monoclinic ordered W0.5Mo0.5SSe (Pm, monoclinic), two-dimensional crystal, 2-layer; HSE06@PBE; electron affinity: 3.67 eV
trigonal In3Al2GaN6 (P31m, trigonal); PW91 (remark: doubtful: it includes the strain energy of another functional's geometry); formation energy referenced to the P3m1 phases of InAlN2 and InGaN2: -1.508 meV atom⁻¹
aktashite (Cu6Hg3As4S12), neutral Hg(As) center (site 2 of 2), 25-atom supercell, elemental reference states; r²SCAN (remark: doubtful: it includes the strain energy of another functional's geometry); E_form: 1.09 eV
monoclinic ordered Zn0.5Cd0.5S0.75Se0.25 (Cm, monoclinic); PBEsol; CBM effective mass: 0.12 m₀